Calculated properties

Compound	Space group	System	Theory	Remark	Result
bixbyite In2O3	-	point defect Li_{In}, C2-symmetric In site, charge -2, no free-carrier scattering, 1e20 defects/cm³	PBEsol (partly with r2SCAN force constants) + T-matrix and Boltzmann transport	the same calculation in r2SCAN missed its lab check on dopants that give free carriers; the defect's scattering is probably a little low; the change in the bonds probably reaches beyond the atoms calculated; rough, as an atom is too loosely held to be harmonic	LTC at room temperature with the defect modelled solely by changes in interatomic force constants 8.57 W/(m K)
zinc blende GeSi	F-43m, #216	point defect Hf_{Si}, ordered model, neutral, 1e20 defects/cm³	HSE06 (partly with r2SCAN force constants) + T-matrix and Boltzmann transport	the same calculation in r2SCAN missed its lab check; from a small supercell, whose images affect the defect strongly; the real, disordered material conducts heat much less well	κL (300 K, defect mass perturbation only) 46.0 W/(m K); LTC at room temperature with the defect modelled solely by changes in interatomic force constants 41.5 W/(m K)
MgO	-	point defect Co_{Mg}, charge +1, no free-carrier scattering, 1e20 defects/cm³	PBEsol (partly with r2SCAN force constants) + T-matrix and Boltzmann transport	the same calculation in r2SCAN missed its lab check on dopants that give free carriers	κL (300 K, defect mass perturbation only) 46.8 W/(m K)
rutile GeO2	-	point defect F_{O}, charge +1, no free-carrier scattering, averaged over directions	HSE06 (partly with r2SCAN force constants) + T-matrix and Boltzmann transport	the same calculation in r2SCAN missed its lab check on dopants that give free carriers; the defect's scattering is probably a little low	κ_lat(300 K) at a defect concentration of 1×10¹⁷ cm⁻³ 52.5 W/(m K); phonon heat conductivity for 1 × 10¹⁸ defects per cubic centimetre at room temperature 52.4 W/(m K); lattice heat conductivity for 1 × 10¹⁹ defects per cubic centimeter at room temperature 51.9 W/(m K); kph (300 K, defect conc. 1e20 cm⁻³) 48.0 W/(m K); κph (T = 300 K, n_def = 1 × 10²¹ cm⁻³) 32.1 W/(m K)
3C-SiC	F-43m	Gd on Si's site, charge -1, no free-carrier scattering	HSE06 (partly with r2SCAN force constants) + T-matrix and Boltzmann transport	the same calculation in r2SCAN missed its lab check on dopants that give free carriers; the defect's scattering is probably a little low; from a small supercell, whose images affect the defect strongly	κ_lat(300 K) at a defect concentration of 1×10¹⁷ cm⁻³ 536 W/(m K); phonon heat conductivity for 1 × 10¹⁸ defects per cubic centimetre at room temperature 507 W/(m K); lattice heat conductivity for 1 × 10¹⁹ defects per cubic centimeter at room temperature 388 W/(m K); kph (300 K, defect conc. 1e20 cm⁻³) 172 W/(m K)
monoclinic HfO2	P21/c	F on O's site, threefold O site, charge -1, no free-carrier scattering, 1e20 defects/cm³, averaged over directions	r2SCAN + T-matrix and Boltzmann transport	this method missed its lab check on dopants that give free carriers; the change in the bonds probably reaches beyond the atoms calculated; the host's anharmonic force constants fit less well than usual; sensitive to a small gap between the defect's levels	κL (300 K, defect mass perturbation only) 13.0 W/(m K)
AsIn	-	point defect Zr_{In}, charge +1, no free-carrier scattering	r2SCAN + T-matrix and Boltzmann transport	this method missed its lab check on dopants that give free carriers; the defect's scattering is probably a little low; the host's gap nearly or wholly closes in this functional	κ_lat(300 K) at a defect concentration of 1×10¹⁷ cm⁻³ 24.2 W/(m K); phonon heat conductivity for 1 × 10¹⁸ defects per cubic centimetre at room temperature 24.0 W/(m K); lattice heat conductivity for 1 × 10¹⁹ defects per cubic centimeter at room temperature 22.4 W/(m K); kph (300 K, defect conc. 1e20 cm⁻³) 15.5 W/(m K); κph (T = 300 K, n_def = 1 × 10²¹ cm⁻³) 7.33 W/(m K)
GaP	-	point defect F_{i}, charge -1, no free-carrier scattering, 1e20 defects/cm³	PBEsol (partly with r2SCAN force constants) + T-matrix and Boltzmann transport	the same calculation in r2SCAN missed its lab check on dopants that give free carriers; the defect's scattering is probably a little low	phonon thermal conductivity at room temperature including only the defect's force-constant perturbation and not its mass 48.7 W/(m K)
cubic AsB	F-43m, #216	point defect N_{As}, charge -1, 1 unpaired electron, N relaxed off the site, no free-carrier scattering, 1e20 defects/cm³	HSE06 (partly with r2SCAN force constants) + T-matrix and Boltzmann transport	the same calculation in r2SCAN missed its lab check on dopants that give free carriers; leaves out scattering by the defect's spin or reorientation; from a small supercell, whose images affect the defect strongly	lattice thermal conductivity at room temperature with a boundary scattering length of 20 nm 18.3 W/(m K); lattice thermal conductivity at room temperature with a boundary scattering length of 100 nm 45.7 W/(m K); lattice thermal conductivity at room temperature with a boundary scattering length of 1000 nm 85.8 W/(m K)
baddeleyite (O2Zr)	-	point defect F_{O}, threefold O site, charge +1, no free-carrier scattering, 1e20 defects/cm³, axes a < b < c	r2SCAN + T-matrix and Boltzmann transport	this method missed its lab check on dopants that give free carriers; the defect's scattering is probably a little low; the host's anharmonic force constants fit less well than usual	lattice thermal conductivity along the a axis at room temperature 10.2 W/(m K); κL along b at room temperature 11.9 W/(m K); lattice thermal conductivity perpendicular to the ab plane at room temperature 9.06 W/(m K)
wurtzite BeO	P63mc, #186	point defect P_{O}, charge -1, no free-carrier scattering, 1e20 defects/cm³, averaged over directions	r2SCAN + T-matrix and Boltzmann transport	this method missed its lab check on dopants that give free carriers; the change in the bonds probably reaches beyond the atoms calculated	κL (300 K, defect mass perturbation only) 257 W/(m K)
zinc-blende InP	F-43m	Sn on In's site, charge +1, no free-carrier scattering, 1e20 defects/cm³	PBEsol (partly with r2SCAN force constants) + T-matrix and Boltzmann transport	the same calculation in r2SCAN missed its lab check on dopants that give free carriers; the defect's scattering is probably a little low	lattice thermal conductivity at room temperature with a boundary scattering length of 20 nm 4.28 W/(m K); lattice thermal conductivity at room temperature with a boundary scattering length of 100 nm 10.8 W/(m K); lattice thermal conductivity at room temperature with a boundary scattering length of 1000 nm 25.4 W/(m K)
AsGa	-	point defect Cl_{As}, charge +2, no free-carrier scattering, 1e20 defects/cm³	HSE06 (partly with r2SCAN force constants) + T-matrix and Boltzmann transport	the same calculation in r2SCAN missed its lab check on dopants that give free carriers; the defect's scattering is probably a little low; rough, as a distortion around the defect is nearly unstable	lattice thermal conductivity at room temperature with a boundary scattering length of 20 nm 5.54 W/(m K); lattice thermal conductivity at room temperature with a boundary scattering length of 100 nm 9.73 W/(m K); lattice thermal conductivity at room temperature with a boundary scattering length of 1000 nm 14.0 W/(m K)
rutile SnO2	P42/mnm	Nb on Sn's site, charge +1, no free-carrier scattering, 1e20 defects/cm³, averaged over directions	HSE06 (partly with r2SCAN force constants) + T-matrix and Boltzmann transport	the same calculation in r2SCAN missed its lab check on dopants that give free carriers; the change in the bonds probably reaches beyond the atoms calculated	κL (300 K, defect mass perturbation only) 46.7 W/(m K)
AlN	-	point defect W_{i}, neutral, averaged over directions	r2SCAN + T-matrix and Boltzmann transport	this method missed its lab check; rough, as it's largely extrapolated to long waves	κph (T = 300 K, n_def = 1 × 10²¹ cm⁻³) 21.2 W/(m K)
C	Fd-3m	Te on C's site, charge +2, no free-carrier scattering, 1e20 defects/cm³	r2SCAN + T-matrix and Boltzmann transport	this method missed its lab check on dopants that give free carriers	lattice thermal conductivity at room temperature with a boundary scattering length of 20 nm 61.8 W/(m K); lattice thermal conductivity at room temperature with a boundary scattering length of 100 nm 163 W/(m K); lattice thermal conductivity at room temperature with a boundary scattering length of 1000 nm 289 W/(m K)
corundum (Al2O3)	-	point defect P_{Al}, neutral, 1e20 defects/cm³, averaged over directions	PBEsol (partly with r2SCAN force constants) + T-matrix and Boltzmann transport	the same calculation in r2SCAN missed its lab check	κL (300 K, defect mass perturbation only) 36.4 W/(m K); LTC at room temperature with the defect modelled solely by changes in interatomic force constants 29.0 W/(m K)
GaN	-	point defect Pt_{Ga}, neutral, 3 unpaired electrons, 1e20 defects/cm³, averaged over directions	HSE06 (partly with r2SCAN force constants) + T-matrix and Boltzmann transport	the same calculation in r2SCAN missed its lab check; leaves out scattering by the defect's spin or reorientation	κL (300 K, defect mass perturbation only) 111 W/(m K); LTC at room temperature with the defect modelled solely by changes in interatomic force constants 148 W/(m K)
alpha-Ga2O3	R-3c, #167	point defect P_{Ga}, charge +2, no free-carrier scattering, 1e20 defects/cm³, averaged over directions	PBEsol (partly with r2SCAN force constants) + T-matrix and Boltzmann transport	the same calculation in r2SCAN missed its lab check on dopants that give free carriers	κL (300 K, defect mass perturbation only) 14.9 W/(m K)
Ge	-	point defect Al_{i}, charge +1, no free-carrier scattering	r2SCAN + T-matrix and Boltzmann transport	this method missed its lab check on dopants that give free carriers	κ_lat(300 K) at a defect concentration of 1×10¹⁷ cm⁻³ 60.3 W/(m K); phonon heat conductivity for 1 × 10¹⁸ defects per cubic centimetre at room temperature 59.8 W/(m K); lattice heat conductivity for 1 × 10¹⁹ defects per cubic centimeter at room temperature 55.8 W/(m K); kph (300 K, defect conc. 1e20 cm⁻³) 40.1 W/(m K); κph (T = 300 K, n_def = 1 × 10²¹ cm⁻³) 19.7 W/(m K)
β-N4Si3	P63/m, #176	point defect Mg_{Si}, charge -2, no free-carrier scattering, 1e20 defects/cm³, averaged over directions	r2SCAN + T-matrix and Boltzmann transport	this method missed its lab check on dopants that give free carriers; this method makes the pure crystal's conductivity far too high	κL (300 K, defect mass perturbation only) 203 W/(m K)
OZn	-	point defect Li_{i}, charge +1, no free-carrier scattering, 1e20 defects/cm³	r2SCAN + T-matrix and Boltzmann transport	this method missed its lab check on dopants that give free carriers; the defect's scattering is probably a little low	κL (⊥ c, 300 K) 35.2 W/(m K); c-axis lattice thermal conductivity κL at room temperature 39.7 W/(m K)
zinc blende BN	-	point defect Ni_{B}, neutral, 3 unpaired electrons, 1e20 defects/cm³	HSE06 (partly with r2SCAN force constants) + T-matrix and Boltzmann transport	the same calculation in r2SCAN missed its lab check; leaves out scattering by the defect's spin or reorientation; from a small supercell, whose images affect the defect strongly	κL (300 K, defect mass perturbation only) 401 W/(m K); LTC at room temperature with the defect modelled solely by changes in interatomic force constants 554 W/(m K)
zinc-blende AlAs	F-43m	interstitial Fe, neutral, 2 unpaired electrons, 1e20 defects/cm³	r2SCAN + T-matrix and Boltzmann transport	this method missed its lab check; leaves out scattering by the defect's spin or reorientation	lattice thermal conductivity at room temperature with a boundary scattering length of 20 nm 7.83 W/(m K); lattice thermal conductivity at room temperature with a boundary scattering length of 100 nm 18.2 W/(m K); lattice thermal conductivity at room temperature with a boundary scattering length of 1000 nm 34.6 W/(m K)
GaInO4Zn	R3m, #160	point defect H_{i}, ordered model, charge +1, no free-carrier scattering, 1e20 defects/cm³, averaged over directions	HSE06 (partly with r2SCAN force constants) + T-matrix and Boltzmann transport	the same calculation in r2SCAN missed its lab check on dopants that give free carriers; the defect's scattering is probably a little low; the real, disordered material conducts heat much less well; rough, as an atom is too loosely held to be harmonic	lattice thermal conductivity at room temperature with a boundary scattering length of 20 nm 4.98 W/(m K); lattice thermal conductivity at room temperature with a boundary scattering length of 100 nm 8.10 W/(m K); lattice thermal conductivity at room temperature with a boundary scattering length of 1000 nm 13.1 W/(m K)
Si	-	point defect Ge_{Si}, neutral, 1e20 defects/cm³	HSE06 (partly with r2SCAN force constants) + T-matrix and Boltzmann transport	the same calculation in r2SCAN missed its lab check	lattice thermal conductivity at room temperature with a boundary scattering length of 20 nm 14.7 W/(m K); lattice thermal conductivity at room temperature with a boundary scattering length of 100 nm 30.8 W/(m K); lattice thermal conductivity at room temperature with a boundary scattering length of 1000 nm 53.3 W/(m K)